Within HLE17, cubic Kr (space group Fm-3m) (remark: doubtful: the result may owe much to the strain of another method's geometry) is found to have a mh* (harmonic average over directions) of 4.027 m₀.

Within SCAN, tetragonal GaVO4 (space group I41/a) is found to have a mh* (harmonic average over directions) of 2.555 m₀.

Within r2SCAN, monoclinic SrTa2O6 (space group C2/m) (+1.5% biaxial strain parallel to (100)) is found to have a mh* (harmonic average over directions) of 1.304 m₀, a strain energy Es of 3.762 meV/atom and an average in-plane stress (tensile positive) of 2.920 GPa.

rhombohedral SnGeO3 (space group R-3) (under uniaxial strain of -1% in the [11-20] direction) was studied in r²SCAN+rVV10, where its mh* (harmonic average over directions) equals 0.478 m₀, its strain energy Es equals 0.919 meV/atom and its stress along the uniaxial loading direction (positive for tension) equals -1.799 GPa.

Within r²SCAN+D3(BJ), tetragonal Al2Se3 (space group I41md) is found to have a mh* (harmonic average over directions) of 0.590 m₀.

Within rVV10, hexagonal OsN3O3Br (space group P63mc) (remark: doubtful: two programs disagree under rVV10) is found to have a mh* (harmonic average over directions) of 1.511 m₀.

monoclinic MgSc2Se2S2 (space group C2) was studied in r2SCAN, where its mh* (harmonic average over directions) equals 2.182 m₀, its VRH shear modulus G equals 10.02 GPa, its Young's modulus E in the Hill approximation equals 26.81 GPa, its polycrystalline Poisson's ratio ν (Hill average) equals 0.338 and its longitudinal acoustic velocity (polycrystalline average) equals 3.778 km s⁻¹.

Within PBEsol, monoclinic Cu2MgGeS2Te2 (space group C2) is found to have a mh* (harmonic average over directions) of 0.246 m₀.

hexagonal ordered GaSe0.75S0.25 (space group P63mc) (uniaxial [1-100] strain of +2.4%, laterally clamped) was studied in EV93, where its mh* (harmonic average over directions) equals 0.418 m₀.

Sr2Pb4O4BrCl3 (space group P1) (-2% biaxial strain in the (001) plane) was studied in r²SCAN+rVV10, where its mh* (harmonic average over directions) equals 2.219 m₀, its strain energy Es equals 3.867 meV/atom and its average in-plane stress (tensile positive) equals -1.174 GPa.

Within r2SCAN, tetragonal RbNa2MnO4 (space group I-4) (constrained to the RbNa2ReO4 lattice) (remark: doubtful) is found to have a mh* (harmonic average over directions) of 4.078 m₀.

Within revTPSS, AlBN2 (space group Pmm2) (at 4 GPa) is found to have a mh* (harmonic average over directions) of 1.180 m₀.